Simulation summary

Calculations on w-GaN:Gd with Gd at 50% of cation sites (stress-free, single Ga₂₄Gd₂₄N₄₈ special quasirandom structure, collective polarization reversal through the hexagonal-BN-like intermediate) with r²SCAN yield a spontaneous polarization (half the charge switched along c) of 86.2 μC/cm².